DFT results

Calculations on a two-dimensional crystal of ordered GeS0.25Se0.75 (Cmc21) (1 layer) with DFT-LDA (remark: doubtful: it includes the strain energy of another functional's geometry) yield a formation energy of -0.14 eV atom⁻¹.
With r²SCAN+D3(BJ), we obtain for VSCl (C2/m) a formation energy of -1.33 eV atom⁻¹.
Calculations on LiHfZrN3 (C2/m) with SCAN (remark: doubtful: it includes the strain energy of another functional's geometry) yield a formation energy of -1.76 eV atom⁻¹.
With DFT (r2SCAN), we obtain for Mn2Pt6Ni (Fmmm) (remark: not the ground state) a formation energy of -0.41 eV atom⁻¹.
Calculations on Hf2ZrSnSe3S5 (P1) with r²SCAN+rVV10 yield a formation energy of -1.40 eV atom⁻¹.
With DFT-LDA, we obtain for Mg2Cd2Zn2Se5S (C2) a formation energy of -0.82 eV atom⁻¹.
Calculations on Mg4Au5Al (P4/mmm) with DFT-LDA (remark: doubtful: it includes the strain energy of another functional's geometry) yield a formation energy of -0.60 eV atom⁻¹.
With BEEF-vdW, we obtain for Sc4RuZnGa2 (R-3m) (remark: doubtful: it includes the strain energy of another functional's geometry) a formation energy of -0.57 eV atom⁻¹.
Calculations on ordered Sn0.5Ge0.25Si0.25 (P-3m1) with DFT (PBEsol) yield a formation energy of 0.18 eV atom⁻¹.
Calculations on LaAu (Pnma) with SevenNet-l3i5 (machine-learned potential) yield a formation energy of -0.83 eV atom⁻¹.
Calculations on Tl3ClBr2 (Immm) with PET-OMAD-S (machine-learned potential) yield a formation energy of -0.90 eV atom⁻¹.
With DFT (r2SCAN), we obtain for Ta3Ru4Al (R-3m) a formation energy of -0.57 eV atom⁻¹.
With hybrid DFT (HSE06), we obtain for Ca6HfSe2S6 (Fm-3m) a formation energy of -2.16 eV atom⁻¹.
Calculations on Ca4SbTe2Br (Cccm) with DFT (r2SCAN) yield a formation energy of -1.78 eV atom⁻¹.
With MS-B86bl, we obtain for TaNb2Si2 (P4/mbm) (remark: doubtful: it includes the strain energy of another functional's geometry) a formation energy of -0.62 eV atom⁻¹.
Calculations on ScNbGe (I4/mmm) with DFT (r2SCAN) yield a formation energy of -0.71 eV atom⁻¹.
Calculations on Y4Ru2Ag (R-3m) with DFT (PBEsol) yield a formation energy of -0.28 eV atom⁻¹.
With N12, we obtain for Au7Cd2Ag (Cm) a formation energy of -0.12 eV atom⁻¹.
With r²SCAN+SOC, we obtain for Ga2AlNAs2 (Cm) (remark: doubtful: it includes the strain energy of another functional's geometry) a formation energy of -0.46 eV atom⁻¹.
With PBEsol+D3, we obtain for ordered Rb0.5Li0.5Br (Immm) a formation energy of -1.97 eV atom⁻¹.
Calculations on CaZrNi2Sb2 (R3m) with r²SCAN+rVV10 (remark: doubtful: it includes the strain energy of another functional's geometry) yield a formation energy of -0.81 eV atom⁻¹.
With WC, we obtain for CdAl4SbAsP2Se (Pm) (remark: doubtful: it includes the strain energy of another functional's geometry) a formation energy of -0.44 eV atom⁻¹.
With DFT (PBEsol), we obtain for Ni4Al2Si5Ge (P1) a formation energy of -0.48 eV atom⁻¹.
With MACE-MPA-0 (machine-learned potential), we obtain for IrAgGe2 (Pmn21) a formation energy of -0.01 eV atom⁻¹.